{"formula": "otherwise H-terminated Si0.5Ge0.5(001)-(2×1), coherently strained to Si (−2.0% strain)", "case": "reaction SiH2Cl2(g) → SiH2Cl* + Cl* (dissociative adsorption) at the two atoms of one dimer (bare Si and bare Si), in-plane supercell area 2.36 nm²", "xc": "transition-state theory on r2SCAN+rVV10", "remark": "this method missed its lab check on barriers; one random arrangement of the alloy", "log10 of the rate of crossing the barrier in s⁻¹ (from the gas at 1 Torr, per free site, 400 °C)": 2.9, "log10 of the rate of crossing the barrier in s⁻¹ (from the gas at 1 Torr, per free site, 600 °C)": 2.6, "log10 of the rate of crossing the barrier in s⁻¹ (from the gas at 1 Torr, per free site, 800 °C)": 2.4, "log10 of the rate of crossing the barrier in s⁻¹ (from the gas at 1 Torr, per free site, 1000 °C)": 2.3, "log10 of the rate constant of crossing the barrier in s⁻¹ (from the adsorbed state, 400 °C)": 11.2, "log10 of the rate constant of crossing the barrier in s⁻¹ (from the adsorbed state, 600 °C)": 11.3}
{"formula": "gas-phase reaction ZrCl3(OEt) → ZrHCl3 + MeCHO", "xc": "transition-state theory on ωB97M(2)//PBE0-D3(BJ)", "remark": "not checked against measurements; the saddle lies below the separated products", "log10 of the high-pressure rate constant in s⁻¹ (200 °C)": -11.8, "log10 of the high-pressure rate constant in s⁻¹ (300 °C)": -6.6, "log10 of the high-pressure rate constant in s⁻¹ (400 °C)": -3.6}
{"formula": "amorphous TiO2 with 4.1 OH per 100 Å² of surface", "case": "reaction TiCl4 → TiCl3* + Cl*, in-plane cell area 1.46 nm²", "xc": "rev-vdW-DF2//r2SCAN+rVV10", "remark": "r2SCAN+rVV10 missed its lab check on barriers; one patch of a glass that a learned potential made", "transition-state energy (relative to the separated reactants) [eV]": -0.69}
{"formula": "bare TiN(100) surface", "case": "(2,4-dimethylpentadienyl)(ethylcyclopentadienyl)ruthenium adsorbed on a full inhibitor layer of ethanol (bound by EtOH → C2H5O* + ½ H2; 6.7 per nm²), less one molecule per cell,, 1.78 nm² supercell, gas pressure 10 Pa", "xc": "transition-state theory on rev-vdW-DF2//r2SCAN+rVV10", "remark": "not checked against measurements; with estimated vibrations", "log10 of the equilibrium fractional coverage by the intact molecule, ignoring reactions (250 °C)": -10.0}
{"formula": "a-InGaZnO4", "case": "O atom (bonded to 3 In and 1 Ga; 3.79 Å from the defect) at interstitial H (charge -1; as a hydroxyl; nearest metals Zn at 2.3 Å, Ga at 2.5 Å, Zn at 2.8 Å, Ga at 2.9 Å and Ga at 3.2 Å)", "xc": "HSE06 on r2SCAN geometries", "remark": "such values missed their lab check; a learned potential made the glass; it may ionize in a larger cell; metals trap two of the electrons, and in HSE06 such forms are almost never as stable as charge +1; includes a lasting rearrangement of the glass; the sign means little, as η is near 1", "quadrupole coupling C_Q of ¹⁷O [MHz]": 2.19}
{"formula": "Sn at the Σ5 (210)[001] symmetric tilt grain boundary of Ir (fcc)", "case": "substitutional at Ir site, 3.03 solute atoms/nm²", "xc": "r2SCAN + Landauer transport", "remark": "this method missed its lab check on pure metals' clean boundaries; may not be converged", "specific resistance added to the clean boundary's [fΩ m²]": 0.181, "specific resistance [fΩ m²]": 0.637, "mean electron reflection probability [%]": 56.6, "Landauer conductance per area [×10¹⁵ S/m²]": 0.8890}
{"formula": "a free-standing (100) film of 6 cation layers cut from cubic (Fm-3m) ZrO2", "case": "bare, held to its symmetry", "xc": "r2SCAN+rVV10", "remark": "this method missed its lab check; keeps its phase only while its symmetry is held", "change from the bulk in the spacing between cation layers 1 and 2 (counted from the surface, mean of both faces) [%]": -2.8, "change from the bulk in the spacing between cation layers 2 and 3 (counted from the surface, mean of both faces) [%]": 1.0, "change from the bulk in the spacing between cation layers 3 and 4 (counted from the surface, mean of both faces) [%]": -0.3}
{"formula": "clean (111) surface of copper", "case": "Cl atom (bonded to 3 Cu of the surface) of reacted SiMe2Cl2 (split into C2H6ClSi (on Cu) and Cl (on Cu)), θ = 1.14 nm⁻²", "xc": "r2SCAN ΔSCF on r2SCAN+rVV10 geometries", "remark": "not checked against measurements; other products may be lower", "core-level Cl 2p3/2 binding-energy shift (relative to Cl bonded to Si in gaseous SiMe2Cl2, after adding the adsorbate-free surface's work function) [eV]": -2.61, "initial-state part of the Cl 2p3/2 shift (relative to Cl bonded to Si in gaseous SiMe2Cl2, after adding the adsorbate-free surface's work function) [eV]": 0.65, "final-state (screening) part of the Cl 2p3/2 shift (relative to Cl bonded to Si in gaseous SiMe2Cl2, after adding the adsorbate-free surface's work function) [eV]": -3.26}
{"formula": "α-phase Al2O3(0001) surface after hydroxylation, with an areal density of bridging OH of 15.3 nm⁻²", "case": "reaction O-H* + (O)2Hf(NEtMe)2* → (O)3Hf(NEtMe)* + HNEtMe (later ligand exchange; following O-H* + Hf(NEtMe)4 → O-Hf(NEtMe)3* + HNEtMe and then O-H* + O-Hf(NEtMe)3* → (O)2Hf(NEtMe)2* + HNEtMe; the grafted Hf is bonded to two O and one OH of the surface), in-plane supercell area 1.37 nm²", "xc": "r2SCAN+rVV10", "zero-point correction to the activation barrier [eV]": -0.08, "zero-point correction to the reaction energy (to the separated products) [eV]": 0.02}
{"formula": "graphite(0001)", "case": "one impact of a neutral 5 eV Ar atom, incident at 60° from the normal, on a line that passes 1.80 Å from C at the top and 0.95 Å from C at the top, slab at 0 K, at the moment of the greatest force on the projectile", "xc": "r2SCAN+rVV10 on r2SCAN geometries", "remark": "not checked against measurements; one trajectory, not a mean", "potential energy (relative to the slab at rest and the projectile far away) [eV]": 0.76}
{"formula": "Nb on Mo's site beside a vacancy of Se in free-standing monolayer 2H-MoSe2", "xc": "hybrid DFT (HSE06)", "remark": "a lower bound, as the guest's own compounds aren't counted; not checked against measurements", "formation energy when neutral (Mo-rich, with Nb from bcc Nb) [eV]": 1.03, "formation energy when neutral (Se-rich, with Nb from bcc Nb) [eV]": -0.13}
{"formula": "beta-Ga2O3", "sg": "C2/m", "case": "C on O's site next to a vacancy of O, charge +1, spin 1/2, on the O site with 3 Ga at a mean 1.91 Å and the O site with 4 Ga at a mean 2.01 Å, about Cs symmetry, nucleus: C with 3 Ga at 1.91 to 1.94 Å, part of the defect and with the most spin", "xc": "hybrid DFT (HSE06)", "remark": "this charge is never the stable one", "principal ¹³C hyperfine value (smallest in size) [MHz]": 46.3, "principal ¹³C hyperfine value (middle in size) [MHz]": 46.9, "principal ¹³C hyperfine value (largest in size) [MHz]": 253, "core-polarization part of the isotropic ¹³C hyperfine coupling [MHz]": -80.7}